Simulation summary

| Crystal | Symmetry | Case | observed | Method | Remark | Result |
|---|---|---|---|---|---|---|
| CdHgS2 | I-42d, no. 122 | Zn_Cd defect, substitution level 1/8 | - | PET-OMat-S (machine-learned potential) | - | substitution energy E_sub -0.2 eV |
| ReSeTe | P-1, no. 2 | nanosheet, number of layers: 2 | - | HSE06+D3 | - | calculated electronic band gap 1.6 eV |
| GdSeO3Cl | Pnma | - | - | MACE-MPA-0 (machine-learned potential) | - | V/N 20 Å³/atom |
| Cs2UBr6 | Fm-3m, no. 225 | - | - | r²SCAN | - | V/N 39 Å³/atom |
| Ga5Al3N4P4 | Pm | neutral N vacancy (site 2 of 4), 32-atom cell, from the pure elements | - | GGA-PBEsol | - | E_f 2.3 eV |
| Ta2W2SSe7 | P3m1, no. 156 | - | - | HSE06+D3(BJ) | - | DOS near EF (about ±0.4 eV) 0.293 states/eV per atom |
| Ta6AgAu3 | Amm2, no. 38 | - | - | r²SCAN | - | mean interatomic distance between gold and its 14 nearest neighbouring atoms 3.024 angstrom |
| Ti2TaMo6 | C2/m, no. 12 | - | - | HISS | - | calculated electronic band gap 0.0 eV |
| Pt8In | I4/mmm | (100) surface, 12.6 Å film | - | GGA-PBEsol | - | E_vac − EF 5.3 eV |
| La4Co2Si3Ge | Cm | - | - | GGA-PBEsol | - | DOS near EF (about ±0.4 eV) 0.842 states/eV per atom; mixing enthalpy with respect to C2/m La2CoGe2 and C2/m La2CoSi2 8.935 meV/atom |
| ZrMnPt2 | I-4m2, no. 119 | (100) facet, t_film = 7.8 Å | - | r²SCAN | - | E_vac − EF 4.4 eV |
| zinc blende BN | - | Fe_B defect, substitution level 1/27 | - | HSE06 | - | calculated ε(lowest unoccupied) − ε(highest occupied) 2.911 eV; net spin magnetization integrated over the cell 5 μB; maximum local spin moment 3.574 μB |
| Zr4AlGe7 | C2, no. 5 | neutral Vac_Ge defect (site 3 of 5), 48-site supercell | - | r²SCAN | - | DOS near EF (about ±0.4 eV) 0.264 states/eV per atom |
| Ca3LaInSnGe4 | Pm, no. 6 | - | - | BEEF-vdW | - | formation energy from the elements -0.6 eV/atom |
| Ir2CoPt | P4mm | (110) surface, 7.6 Å film | - | vdW-DF-C09 | - | E_vac − EF 5.2 eV |
| Mg6YAg4 | P-6m2 | Ca substituting for Mg (4-fold site), 1 in 18 | - | GAM | - | DOS near EF (about ±0.4 eV) 0.467 states/eV per atom |
| Sc3Zr2N4 | R-3m | (10-11) surface, 8.3 Å film | - | r2SCAN+SOC | - | DOS near EF (about ±0.2 eV) 0.570 states/eV per atom |
| MnV2S6 | C2/m, no. 12 | nanosheet, thickness 1 layer | - | r2SCAN+D3(BJ) | doubtful | E_vac − EF 5.6 eV |
| ZnIn8 | I4/mmm | (100) surface, 9.9 Å film | - | LDA | doubtful | DOS near EF (about ±0.2 eV) 0.462 states/eV per atom |
| K2AgAuS2 | C2/m | - | - | LAK | doubtful: it includes the strain energy of another functional's geometry | formation energy from the elements -0.9 eV/atom |
| Ge2Si3 | I41, no. 80 | B_Si defect (next to 1 Ge and 3 Si), substitution level 1/24 | - | GGA-PBEsol | - | substitution energy E_sub 0.7 eV |
| Ba2ZrRuO6 | I4/mmm, no. 139 | N_O defect, substitution level 1/18 | - | r²SCAN | - | substitution energy E_sub 3.8 eV |
| cubic spinel Zn2GeO4 | - | - | Zn2GeO4 (hexagonal, R-3): refractive index = 1.802 (at 589 nm, along c) | GAM | - | mean high-frequency relative permittivity 4.144; isotropically averaged refractive index n(λ → ∞) 2.036; double refraction (ne − no) 0.000 |
| Co2IrNi3GeSi5 | Pmm2, no. 25 | - | - | GGA-PBEsol | - | reflectivity at 589 nm 50.10 %; 589 nm refractive index 3.619; k at 589 nm 2.770; 193 nm refractive index 2.037; k at 193 nm 2.777 |